First-principles data

defect chalcopyrite In2ZnSe4, neutral In monovacancy (site 1 of 2), supercell size: 35 atoms
functional: PBEsol
net spin moment of the cell: 1 μB
largest spin moment on one atom: 0.184 μB

Ca3PI3 [Pm-3m], neutral I monovacancy, supercell size: 28 atoms
functional: r2SCAN
net spin moment of the cell: 1 μB
largest spin moment on one atom: 0.029 μB

cubic Sn2K2O3, In incorporated on the Sn sublattice, 1-in-8 replacement
functional: LDA
remark: doubtful
net spin moment of the cell: 0.407 μB
largest spin moment on one atom: 0.152 μB

ZnMgF4 [Cmmm], neutral F monovacancy (next to 2 Mg and 1 Zn), -2% biaxial strain in the (001) plane ({001} in the parent tetragonal cell), 24-atom supercell
functional: PBE
remark: doubtful
net spin moment of the cell: 1 μB

Sn3Si3N8 [P-6], neutral N vacancy (next to 1 Si), 28-atom cell
functional: HSE06
remark: doubtful
net spin moment of the cell: 0.250 μB
largest spin moment on one atom: 0.075 μB

Al2GaInSe6 [P1], Ti incorporated on the Al sublattice (site 1 of 2), doped with 25% titanium
functional: PBEsol
net spin moment of the cell: 1 μB
largest spin moment on one atom: 0.626 μB

Al3GaO6 [R3], Pb incorporated on the Ga sublattice, 1-in-4 replacement
functional: PBEsol
net spin moment of the cell: 0.977 μB
largest spin moment on one atom: 0.265 μB

In3GaN4 [P3m1], neutral N vacancy (site 2 of 4), 32-atom cell
functional: PBE
remark: doubtful
net spin moment of the cell: 0.121 μB
largest spin moment on one atom: 0.005 μB

zinc-blende SiGe [F-43m], neutral Ge vacancy, 32-atom cell
functional: PBEsol
remark: doubtful: the moment doesn't fit the electron count, so bands are partly filled on this k-mesh
net spin moment of the cell: 0.667 μB
largest spin moment on one atom: 0.038 μB

L12 NiPt3 [Pm-3m], Ru substituting for Ni, 1 in 8
functional: PBEsol
remark: doubtful
net spin moment of the cell: 8.231 μB

GeSi3O8 [C2/m], N incorporated on the O sublattice (site 2 of 3), doped with 6.25% nitrogen
functional: LDA
net spin moment of the cell: 1 μB
largest spin moment on one atom: 0.843 μB

SiC [Cmc21], In incorporated on the Si sublattice (site 2 of 2), 25% In doping, +2% biaxial strain in the (11-20) plane
functional: PBE+D3(BJ)
remark: doubtful
net spin moment of the cell: 0.206 μB
largest spin moment on one atom: 0.171 μB

Fe2VTi [P4/mmm], Sc incorporated on the Ti sublattice, 25% Sc doping, +1% biaxial strain in the (001) plane
functional: PBEsol
net spin moment of the cell: 2.057 μB
largest spin moment on one atom: 0.450 μB

HfSeS [Cm], Sb incorporated on the Se sublattice (site 1 of 2), doped with 11.1% antimony
functional: PBE
remark: doubtful
net spin moment of the cell: 0.485 μB
largest spin moment on one atom: 0.196 μB

BaSrZrTiO6 [I-4], Y substituting for Zr, 1 in 4
functional: PBE
remark: doubtful: the run may have ended in a false, metastable or unconverged electronic or spin state
net spin moment of the cell: 0.000 μB
largest spin moment on one atom: 0.000 μB

Al2GaN3 [P3m1], Sn incorporated on the Al sublattice (site 2 of 2), 1-in-8 replacement
functional: PBE+D3(BJ)
remark: doubtful
net spin moment of the cell: 0.000 μB
largest spin moment on one atom: 0.000 μB

Ga3InS6 [R3], Ge incorporated on the In sublattice, 1-in-4 replacement
functional: HSE06
net spin moment of the cell: 1 μB
largest spin moment on one atom: 0.118 μB

MgZnO2 [P3m1], neutral Mg vacancy, under +2% of biaxial strain in the (0001) plane, 36-atom cell
functional: r2SCAN+D3(BJ)
net spin moment of the cell: 2 μB
largest spin moment on one atom: 0.303 μB

α-Si3N4 [P31c], S incorporated on the N sublattice (site 3 of 4), 1-in-16 replacement
functional: r2SCAN
net spin moment of the cell: 1 μB
largest spin moment on one atom: 0.096 μB

NaH [I4/mmm], Ba incorporated on the Na sublattice, (001)-oriented, in-plane biaxial strain of +1%, 1 of 16 sites doped
functional: PBE
remark: doubtful
net spin moment of the cell: 1 μB

AlScMgO4 [R3m], neutral native Sc interstitial, +0.5% biaxial epitaxial strain on (0001) (ordered-phase indexing), 28-atom simulation cell
functional: LDA
remark: doubtful
net spin moment of the cell: 0.189 μB
largest spin moment on one atom: 0.097 μB

Zn2Cd3MgS6 [P3m1], Li incorporated on the Cd sublattice (site 2 of 3), 1-in-9 replacement
functional: PW91
remark: doubtful
net spin moment of the cell: 0.231 μB
largest spin moment on one atom: 0.043 μB

CrSe2 [P63/mmc], I incorporated on the Se sublattice, 25% I doping, +1% biaxial strain in the (0001) plane
functional: rev-vdW-DF2
net spin moment of the cell: 1 μB
largest spin moment on one atom: 1.042 μB

MgO [Fm-3m], Cl incorporated on the O sublattice, 1-in-16 replacement
functional: PBEsol
remark: doubtful
net spin moment of the cell: 0.219 μB
largest spin moment on one atom: 0.004 μB

AlPO4 [I-4], Si incorporated on the P sublattice, 1-in-5 replacement
functional: PBEsol
net spin moment of the cell: 1 μB
largest spin moment on one atom: 0.164 μB

Al2PAs [P-4m2], neutral Al vacancy, 32-atom cell
functional: PBEsol
remark: doubtful: the moment doesn't fit the electron count, so bands are partly filled on this k-mesh
net spin moment of the cell: 1.667 μB
largest spin moment on one atom: 0.162 μB

GaIn3Te2Se2 [P3m1], As incorporated on the Te sublattice (next to 3 Ga), 1-in-8 replacement
functional: PBE+D3(BJ)
remark: doubtful: the moment doesn't fit the electron count, so bands are partly filled on this k-mesh
net spin moment of the cell: 0.544 μB
largest spin moment on one atom: 0.029 μB

Mg3TeO6 [R-3], N incorporated on the O sublattice (site 1 of 2), 1-in-24 replacement
functional: PBEsol
net spin moment of the cell: 1 μB

In2Ge2O7 [Fd-3m], Mg substituting for In, 1 in 8
functional: PBE+D3(BJ)
net spin moment of the cell: 0.999 μB
largest spin moment on one atom: 0.084 μB

HfZrSi2O8 [I-4m2], Sb substituting for Si (site 2 of 2), 1 in 6
functional: AM05
net spin moment of the cell: 1 μB
largest spin moment on one atom: 0.336 μB

Co3LiO6 [C2/m], neutral Co monovacancy (site 1 of 2), supercell size: 30 atoms
functional: PBEsol
net spin moment of the cell: 8.999 μB
largest spin moment on one atom: 0.833 μB

GeTi3O8 [Immm], neutral O monovacancy (site 1 of 3), supercell size: 36 atoms
functional: PBEsol
remark: doubtful: the moment doesn't fit the electron count, so bands are partly filled on this k-mesh
net spin moment of the cell: 1.167 μB
largest spin moment on one atom: 0.178 μB